Simulation summary

## S1 Sb4 Se2 Te3 in Cm
PBE+D3(BJ) results
formation energy: -0.23 eV per atom